Calculated properties

InCu7O4 (indium copper oxide) (P2/m), point defect v_{Cu}^0 (site 4 of 4), supercell size: 24 atoms, reference: pure elements | DFT (PBE) | E_f 0.06 eV
B20 PtGa | DFT (r2SCAN) | density of states within about 0.2 eV of the Fermi energy 0.201 states/eV per atom
Sn3S2Se (P-3m1), point defect Sn_{S}^0, calculated in a cell of 24 atoms | DFT (PBEsol) | avg. 1NN radial relaxation around the defect (+ outward, − inward) 0.036 Å | largest displacement of a host atom 0.100 Å
W2Mo2S5Se3 (P3m1), point defect v_{S}^0 (site 5 of 5), calculated in a cell of 36 atoms | PBE0@PBE | theoretical largest energy gap near the Fermi level 1.527 eV | theoretical energy separation between the highest filled and lowest empty states 1.527 eV
NiCuAl2 (P4/mmm) | PET-OMat-S (machine-learned potential) | Voigt–Reuss–Hill shear modulus 55.80 GPa | VRH-averaged elastic modulus E 147.4 GPa | c11 170.1 GPa | c12 123.2 GPa | c13 121.1 GPa | c33 163.2 GPa
Co3NiSi8 (cobalt nickel silicide) (Pm-3m), point defect v_{Co}^0, supercell size: 24 atoms, reference: pure elements | MACE-MPA-0 (machine-learned potential) | E_f 3.00 eV
MnS (manganese sulfide), (001)-cut slab, ~12 Å thick | RPBE (remark: not the ground state) | WF 3.76 eV
HfNb3C2N2 (P-6m2), point defect O_{N}, 1 in every 8 substituted | MACE-MPA-0 (machine-learned potential) | energy of substitution -1.70 eV